formula & case & theory & remark & result \\
\hline
CH$_2$N* → HCN* + H* on the N-terminated ε-TaN(10$\bar{1}$1) surface & - & harmonic transition-state theory on RPBE//rev-vdW-DF2 & - & log10 of the rate constant of the forward reaction in s⁻¹ at 200 °C 7.7; log10 of the rate constant of the forward reaction in s⁻¹ at 300 °C 8.7; log10 of the rate constant of the forward reaction in s⁻¹ at 400 °C 9.5; log10 of the reverse rate constant in s⁻¹ at 300 °C, per site at unit coverages 2.0 \\
the reaction MoOCl3* + B* → MoOCl2* + BCl* on Mo(110) & - & harmonic transition-state theory on optB88-vdW//rev-vdW-DF2 & the same calculation in rev-vdW-DF2 missed its lab check on barriers; only an estimate, as no saddle converged & log10 of the forward rate constant in site⁻¹ s⁻¹ at 200 °C and unit coverages 1.5; log10 of the forward rate constant in site⁻¹ s⁻¹ at 300 °C and unit coverages 3.6; log10 of the forward rate constant in site⁻¹ s⁻¹ at 400 °C and unit coverages 5.1; log10 of the reverse rate constant in s⁻¹ at 300 °C, per site at unit coverages 5.1 \\
the reaction CoO(acac)* → Co(acac)* + O* on Co(0001) & acac: acetylacetonate & harmonic transition-state theory on rev-vdW-DF2 & this method missed its lab check on barriers; the saddle has no imaginary mode on a rigid slab & log10 of the rate constant of the forward reaction in s⁻¹ at 200 °C 8.1; log10 of the rate constant of the forward reaction in s⁻¹ at 300 °C 8.8; log10 of the rate constant of the forward reaction in s⁻¹ at 400 °C 9.3; log10 of the reverse rate constant in s⁻¹ at 300 °C, per site at unit coverages 9.7 \\
breakup of surface-bound SiClOCH(CH$_3$)$_2$ into surface-bound SiOCH(CH$_3$)$_2$ and Cl fragments on (021)-oriented, Si-terminated C49 TiSi$_2$ (crystal axes chosen so that a < c < b) & - & harmonic transition-state theory on RPBE//rev-vdW-DF2 & the surface itself rearranges; the barrier may be too low, as DFT didn't follow the whole path & log10 of the rate constant of the forward reaction in s⁻¹ at 200 °C 7.5; log10 of the rate constant of the forward reaction in s⁻¹ at 300 °C 8.3; log10 of the rate constant of the forward reaction in s⁻¹ at 400 °C 9.0; log10 of the reverse rate constant in s⁻¹ at 300 °C, per site at unit coverages 3.9 \\
reaction Mo((CH3)3CN)2(N(CH3)2)* → Mo((CH3)3CN)(N(CH3)2)* + (CH3)3CN* on Mo/N-terminated β-Mo2N(001) & - & harmonic transition-state theory on r²SCAN+rVV10//rev-vdW-DF2 & the same calculation in rev-vdW-DF2 missed its lab check on barriers; the program warned about an electronic state; the barrier may be too low, as DFT didn't follow the whole path & log10 of the rate constant of the forward reaction in s⁻¹ at 200 °C 1.7; log10 of the rate constant of the forward reaction in s⁻¹ at 300 °C 3.7; log10 of the rate constant of the forward reaction in s⁻¹ at 400 °C 5.1; log10 of the reverse rate constant in s⁻¹ at 300 °C, per site at unit coverages 3.0 \\
the reaction HCOO* → HCO* + O* on Rh(211) & - & harmonic transition-state theory on RPBE//rev-vdW-DF2 & - & log10 of the rate constant of the forward reaction in s⁻¹ at 200 °C -5.4; log10 of the rate constant of the forward reaction in s⁻¹ at 300 °C -2.3; log10 of the rate constant of the forward reaction in s⁻¹ at 400 °C -0.1; log10 of the reverse rate constant in s⁻¹ at 300 °C, per site at unit coverages 4.8 \\
AlH(CH$_3$)$_2$_ads → Al(CH$_3$)$_2$_ads + H_ads on aluminum-terminated RuAl(100) & - & harmonic transition-state theory on rev-vdW-DF2 & this method missed its lab check on barriers & log10 of the rate constant of the forward reaction in s⁻¹ at 200 °C 2.9; log10 of the rate constant of the forward reaction in s⁻¹ at 300 °C 4.8; log10 of the rate constant of the forward reaction in s⁻¹ at 400 °C 6.2; log10 of the reverse rate constant in s⁻¹ at 300 °C, per site at unit coverages 11.3; log10 of the reactive uptake coefficient per gas-surface collision at T = 300 °C 0.0 \\
Al(CH$_3$)$_3$* + ScI$_3$* → Al(CH$_3$)$_3$I* + ScI$_2$* on Al$_3$Sc(111) (Al/Sc termination) & - & harmonic transition-state theory on rev-vdW-DF2 & this method missed its lab check on barriers; the saddle is only one stage's, and another may be higher; DFT didn't follow the whole path & log10 of the forward rate constant in site⁻¹ s⁻¹ at 200 °C and unit coverages 2.9; log10 of the forward rate constant in site⁻¹ s⁻¹ at 300 °C and unit coverages 4.9; log10 of the forward rate constant in site⁻¹ s⁻¹ at 400 °C and unit coverages 6.3 \\